MgHgZn2Se4 [P-4m2], -3% biaxial strain in the (001) plane
functional: DFT (PBEsol)
lowest Γ-point phonon frequency excluding acoustic modes (imaginary reported as negative): 24.70 cm^-1

rhombohedral H<sub>3</sub>SBr [R3m, #160], uniaxial [1-100] strain of +3%
functional: HSE06+D3
lowest Γ-point phonon frequency excluding acoustic modes (imaginary reported as negative): 99.57 cm^-1

rhombohedral Ni<sub>2</sub>Ru<sub>3</sub> [R-3m, #166], same cell size and shape as Ni<sub>2</sub>Cu<sub>3</sub>
functional: DFT (r2SCAN)
lowest Γ-point phonon frequency excluding acoustic modes (imaginary reported as negative): 97.91 cm^-1

cubic TaCuCo<sub>4</sub> [F-43m, #216]
functional: PET-OMat-S (machine-learned potential)
lowest Γ-point phonon frequency excluding acoustic modes (imaginary reported as negative): 100.8 cm^-1

Al5BN6 [P31m], +1% uniaxial strain along [0001]
functional: DFT (r2SCAN)
lowest Γ-point phonon frequency excluding acoustic modes (imaginary reported as negative): 264.9 cm^-1
lattice thermal conductivity (κ<sub>xx</sub> + κ<sub>yy</sub> + κ<sub>zz</sub>)/3 at 300 K: 119.9 W/mK
in-plane (⊥ c) lattice thermal conductivity at 300 K: 117.7 W/mK
κ<sub>ph</sub> ∥ c at 300 K: 124.4 W/mK
direction-averaged lattice contribution to the thermal conductivity at 300 K with every element isotopically pure: 120.6 W/mK

Mn3Co [Pm-3m]
functional: GAM
remark: doubtful
lowest Γ-point phonon frequency excluding acoustic modes (imaginary reported as negative): 190.7 cm^-1

monoclinic ordered Pt<sub>3</sub>Si<sub>0.5</sub>Ge<sub>1.5</sub> [C2/m, #12]
functional: DFT (PBEsol)
lowest Γ-point phonon frequency excluding acoustic modes (imaginary reported as negative): 51.37 cm^-1

LiTaIrAl [F-43m], at 4 GPa
functional: DFT (PBEsol)
lowest Γ-point phonon frequency excluding acoustic modes (imaginary reported as negative): 180.1 cm^-1
average high-frequency dielectric constant: 20.86
long-wavelength index of refraction (isotropic average): 4.567
birefringence Δn (n<sub>e</sub> − n<sub>o</sub>): 0.000

rhombohedral Hg<sub>2</sub>Zn<sub>4</sub>S<sub>5</sub>Se [R3m, #160], under biaxial strain of -1% in the (0001) plane
functional: PET-OMat-S (machine-learned potential)
lowest Γ-point phonon frequency excluding acoustic modes (imaginary reported as negative): 22.98 cm^-1

monoclinic BaMgPO<sub>4</sub>F [C2/c, #15]
functional: SevenNet-0+D3(BJ) (machine-learned potential)
lowest Γ-point phonon frequency excluding acoustic modes (imaginary reported as negative): 35.49 cm^-1

tetragonal HfZrIn [P4/nmm, #129], under biaxial strain of -2.4% in the (110) plane
functional: DFT (PBEsol)
lowest Γ-point phonon frequency excluding acoustic modes (imaginary reported as negative): 69.34 cm^-1

tetragonal ordered AlAs<sub>0.5</sub>Sb<sub>0.5</sub> [I-42d, #122], under biaxial strain of +1.2% in the (001) plane
functional: DFT (r2SCAN)
lowest Γ-point phonon frequency excluding acoustic modes (imaginary reported as negative): 85.82 cm^-1
lattice thermal conductivity (κ<sub>xx</sub> + κ<sub>yy</sub> + κ<sub>zz</sub>)/3 at 300 K: 41.12 W/mK
in-plane (⊥ c) lattice thermal conductivity at 300 K: 42.20 W/mK
κ<sub>ph</sub> ∥ c at 300 K: 38.98 W/mK
direction-averaged lattice contribution to the thermal conductivity at 300 K with every element isotopically pure: 42.22 W/mK